Calculated properties

aqueous [Ga(H2PO4)3(H2O)3], octahedral, singlet, ligand bound by 3 phosphoryl O, protonated at phosphoryl O ×6; ligand, in any protonation state: phosphate; B3LYP-D4/C-PCM with no outer waters (remark: a structure keeps a stray imaginary mode); minimum Ga–O_phosphoryl distance 1.929 angstrom; longest bond length from Ga to the ligand's phosphoryl O 1.945 angstrom; shortest Ga–O(aqua) bond length 2.027 angstrom; longest Ga–O(aqua) distance 2.070 angstrom